Computed values

Crystal  Symmetry  Theory  Bulk modulus B [GPa]
Heusler Co2FeGe  Fm-3m  DFT-r2SCAN  212
monoclinic B10Ni9Pd2  C2/m  DFT-r2SCAN  251
orthorhombic CdPRaSe2Sm  Pnma  r2SCAN+rVV10  49
monoclinic Bi7GaNi3O24Si  P2/c  r2SCAN+U  162
tetragonal Al12Ni18Te2Tl  P4/mmm  DFT-r2SCAN  101
Y6Zr3O13Cl2F2  R-3m  r2SCAN+rVV10  85
triclinic O28ReS4Sb5  P-1  DFT-r2SCAN  32
tetragonal Mo2O6V  P4_2/mnm  DFT-r2SCAN  265
Co3SnBi  Pnma  r2SCAN+rVV10  125
Ti3In2Sn  P4/mmm  DFT-r2SCAN  92
trigonal FeMn2N3  P-3m1  DFT-r2SCAN  180
triclinic O12ReVW2  P-1  DFT-r2SCAN  42
NaCu5  P6/mmm  DFT-r2SCAN  97
monoclinic O5Sb2Si  C2/c  DFT-r2SCAN  64
CuMgBeAlS4  Pc  DFT-r2SCAN  81
monoclinic Ca2O10PbSi2Sn  P2_1/m  DFT-r2SCAN  123
hexagonal GeS8Ta4  P6_3/mmc  r2SCAN+rVV10  68
Li3Ga7Ge6N16  P63  DFT-r2SCAN  163
δ-Al3Pd2  -  DFT-r2SCAN  141
orthorhombic CsCuTe3Th  Cmcm  r2SCAN+rVV10  25
orthorhombic Er2Se4Sr  Pnma  r2SCAN+rVV10  60
orthorhombic Cd2GaGe2InN6  Pna2_1  DFT-r2SCAN  164
tetragonal Co5Fe4  I4/mmm  DFT-r2SCAN  196
LaNi2Zn3  P6/mmm  DFT-r2SCAN  106
cubic Pt7Sc  Fm-3m  DFT-PBEsol  254
hexagonal AsMoNa  P6_3/m  r2SCAN+rVV10  46
monoclinic Hf3N6Sc2  C2/m  DFT-r2SCAN  201
Zr4O11H6  C2  DFT-r2SCAN  64
Ca8Ti7TcO24  P-1  DFT-r2SCAN  191
tetragonal W4ZnZr  P4/nmm  DFT-r2SCAN  194
UZr7B16  P6/mmm  DFT-r2SCAN  231
rhombohedral InS2Y  R-3m  r2SCAN+rVV10  49